Task: estimate the HSE06+D3(BJ) result for Re3Se4Te2 (space group P3m1) (at 3 GPa).
Answer: density of states N(E) averaged over approximately E_F ± 0.2 eV 0.420 states/eV per atom

Task: estimate the DFT-PBEsol result for trigonal RaMgBiH (space group P3m1).
Answer: Debye temperature from elastic constants 195.9 K

Q: What does hybrid DFT (HSE06) give for TaSiAs (space group P3112)?
A: The calculated energy band gap is 0.00 eV.

Task: estimate the rev-vdW-DF2 result for tetragonal NbSiSe (space group P4/nmm) (+0.8% biaxial strain parallel to (001)).
Answer: density of states N(E) averaged over approximately E_F ± 0.2 eV 0.461 states/eV per atom, E_strain 1.808 meV atom⁻¹ and average in-plane stress (tensile positive) 1.956 GPa

Task: estimate the r2SCAN+D3(BJ) result for triclinic C28H14Br2N4 (space group P-1).
Answer: E_f 0.04 eV atom⁻¹

Q: What does MN15-L give for tetragonal Mo2CrPdN (space group P4/mmm) (remark: doubtful)?
A: The density of states N(E) averaged over approximately E_F ± 0.2 eV is 0.791 states/eV per atom, the spin polarization near the Fermi level is 21.87 % and the largest on-site spin moment is 2.984 μB.

Task: estimate the HSE12s+SOC result for orthorhombic IrCuAl2 (space group Cmme) (under an applied pressure of 1.5 GPa).
Answer: density of states N(E) averaged over approximately E_F ± 0.2 eV 0.051 states/eV per atom

Q: What does r2SCAN+D3(BJ) give for orthorhombic C6H11NO2 (space group Pna2_1) (under an applied pressure of 8 GPa)?
A: The volume is 6.3 Å^3/atom.

Q: What does SCAN give for orthorhombic Mn3B (space group Pnma) (at the lattice parameters of Mn3C)?
A: The density of states N(E) averaged over approximately E_F ± 0.4 eV is 1.022 states/eV per atom.

Task: estimate the hybrid DFT (HSE06) result for monoclinic InNbP2O8 (space group C2/m).
Answer: calculated direct gap E_g,dir 3.211 eV and 50th-percentile optical transition energy 8.290 eV

Q: What does DFT (LDA) give for trigonal Hf2Zr2C2SeS (space group P3m1) (ordered P3m1 structure with 37% unlike-atom pairs) (remark: doubtful: it includes the strain energy of another functional's geometry)?
A: The E_rel (reference: P-6m2 ordering, 32% unlike pairs) is 0.837 meV atom⁻¹.

Q: What does hybrid DFT (HSE06) give for trigonal Al3SbAs2 (space group P-3m1) (ordered P3m1 structure with 33% unlike-atom pairs) (remark: doubtful: it includes the strain energy of another functional's geometry)?
A: The E_f is -0.19 eV atom⁻¹.